| compound | space group | case | functional | shortest In–P bond length at peak stress among bonds present in the unstrained crystal [Å] | maximum In–P bond length at peak stress (bonds as defined in the unstrained crystal) [Å] |
|---|---|---|---|---|---|
| InP | F-43m | shear plane (111), shear direction [1-10], remaining stresses zero | DFT-r2SCAN | 2.53 | 2.63 |